Computed values

According to DFT-r2SCAN, a Ga atom (bonded to 4 O; 3.34 Å from the defect) at interstitial H (charge -1; as H on metal; nearest metals Zn at 1.6 Å, In at 2.0 Å, Ga at 2.9 Å, Ga at 3.1 Å and In at 3.3 Å) in amorphous InGaZnO<sub>4</sub> with a low mass density of 5.24 g cm⁻³ (remark: such values missed their lab check; a learned potential made the glass; usually not the lowest form at this charge) has a C_Q(⁷¹Ga) of -19.4 MHz and an EFG asymmetry parameter η of 0.58.
According to ωB97M-V without VV10//ωB97X-D3(BJ), gaseous SiH3(OPh) (name: (phenoxy)silane) (remark: not checked against measurements) has a mean static electronic polarizability volume α′ of 15.0 Å³.
At the HSE06 on r2SCAN geometries level, a Zn atom (bonded to 4 O at 1.92 to 2.12 Å) in amorphous multicomponent oxide with In, Ga and Zn cations in a mole ratio of 3:1:2 (sample 7, generated by quenching, no defect introduced) (remark: such values missed their lab check; a learned potential made the glass) shows a ⁶⁷Zn NMR quadrupolar coupling parameter C_Q of -28.7 MHz.
According to PBE0-D3(BJ), gaseous NCl has a molecular dipole of 1.14 D, a highest occupied molecular orbital eigenvalue, ε<sub>HOMO</sub> of -8.19 eV, a computed ΔE<sub>HOMO</sub>-LUMO of 5.48 eV, an E<sub>ZPVE</sub> of 5.1 kJ mol⁻¹, a S°_298 of 224 J/(mol K) and a harmonic frequency of the strongest IR band of 860 cm⁻¹.
According to binary-encounter-Bethe (BEB) theory on Hartree-Fock orbitals with an ωB97M-V threshold, gaseous AlH(SMe) (name: hydrido(methanethiolato)aluminium) (remark: not checked against measurements) has a k<sub>iz</sub> (Maxwellian, T<sub>e</sub> = 2 eV) of 7.9e-16 m³/s, a k<sub>iz</sub> (Maxwellian, T<sub>e</sub> = 3 eV) of 4.6e-15 m³/s, a k<sub>iz</sub> (Maxwellian, T<sub>e</sub> = 5 eV) of 2.3e-14 m³/s and a k<sub>iz</sub> (Maxwellian, T<sub>e</sub> = 10 eV) of 9.4e-14 m³/s.
According to a collision-limit estimate on r2SCAN-D4//PBE0-D3(BJ), the gas-phase reaction AlH2I → AlHI + H (remark: not checked against measurements) has a maximum possible log10 k∞ at 200 °C, k∞ in s⁻¹ of -19.2, a maximum possible log10 k∞ at 300 °C, k∞ in s⁻¹ of -12.9 and a maximum possible log10 k∞ at 400 °C, k∞ in s⁻¹ of -8.5.
According to DFT-PBEsol, wurtzite AlN with Gd on 16.7% of the cation sites ((0001) film at -3% biaxial strain, one quasi-random Al40Gd8N48 cell, single domain) (remark: not checked against measurements) has a C<sub>11</sub> of 322 GPa, a C<sub>12</sub> of 162 GPa, a C<sub>13</sub> of 122 GPa, a C<sub>33</sub> of 333 GPa and a C<sub>44</sub> of 69 GPa.
At the DFT-HSE06 level, the beta-Ga<sub>2</sub>O<sub>3</sub> (-111) twin GB (remark: from thin grains and few k-points, so it can be tenths of an eV off) shows a computed energy gap of 3.78 eV, a highest occupied level relative to the bulk valence band maximum of 0.17 eV and a lowest empty level relative to the bulk CBM of -0.21 eV.